First-principles data

An In atom (bonded to 5 O at 2.10 to 2.21 Å) in reduced-density amorphous InGaZnO4 (ρ = 4.75 g cm⁻³) (pristine, quenched model 4) was studied in LAK on r²SCAN geometries (remark: such values missed their lab check, which had only other elements; a learned potential made the glass), where its QCC C_Q for In-115 equals -172 MHz.